Sn-alloyed RP Sr4Ti3O10 (2 Ti → Sn per 2 f.u.), lowest-energy arrangement found, stress-free, space group P21/c, axes of the ideal Ruddlesden-Popper cell with a ≤ b, single domain at 0 K, clamped strain by PBEsol (remark: the same calculation in r2SCAN+rVV10 missed its lab check; the Ruddlesden-Popper cell can't hold tilts that may lower it; functionals give different space groups) -> minimum principal static relative permittivity 22.2, median eigenvalue of the static permittivity tensor εs 128, largest eigenvalue of the static dielectric tensor 129
Sn-substituted perovskite SrZrO3 (2 Sn on Zr sites per 8 formula units), one special quasirandom structure, stress-free geometry, space group P21/m, pseudocubic a ≤ b ≤ c, mechanically clamped single domain at 0 K by r2SCAN+rVV10 with PBEsol's Born charges and ε∞ (remark: this method missed its lab check) -> minimum principal static relative permittivity 24.6, median eigenvalue of the static permittivity tensor εs 28.5, largest eigenvalue of the static dielectric tensor 30.1
NaTaO3 with the perovskite structure, film, (001) orientation, +2% biaxial strain, space group No. 8 (Cm), pseudocubic axes a ≤ b, monodomain, T = 0 K, strain clamped by PBEsol (remark: the same calculation in r2SCAN+rVV10 missed its lab check; a very soft mode makes the permittivity uncertain normal to the film; the cell is polar, so this may be a frozen ferroelectric's response; the soft mode is very sensitive to the pseudopotentials) -> minimum principal static relative permittivity 83.7, median eigenvalue of the static permittivity tensor εs 106, largest eigenvalue of the static dielectric tensor 520